DFT results

AsS2Sc3 (space group P-3m1) by LDA -> atomic volume 17.5 Å³/atom
magnesium zinc arsenide (Mg2ZnAs2) (space group P3m1) by PET-OMat-S (machine-learned potential) -> atomic volume 20.5 Å³/atom